First-principles data

compound, space group, system, method, result
Fe₅Mn, "P2/m, No. 10", +1% biaxial strain in the (010) plane, PBEsol, DOS within ~0.2 eV of EF 1.041 states/eV per atom; spin polarization P close to the Fermi level 46.83 %; max. atomic spin moment ms 2.246 μ_B; average in-plane stress (tensile positive) 4.071 GPa
RuNb, "R3̄m, No. 166", -, PBE, DOS within ~0.2 eV of EF 1.234 states/eV per atom; average electron speed at the Fermi level 4.401 10⁵ m/s
fcc Ca, -, -3% uniaxial strain along [001], r²SCAN, DOS within ~0.2 eV of EF 1.191 states/eV per atom; energy relative to the unstrained structure 0.773 meV/atom; tension-positive uniaxial stress -0.193 GPa
NbRuO₄, "Cmmm, No. 65", on the lattice of VNbO4, WC, DOS within ~0.2 eV of EF 0.556 states/eV per atom; spin polarization P close to the Fermi level -34.59 %; max. atomic spin moment ms 0.655 μ_B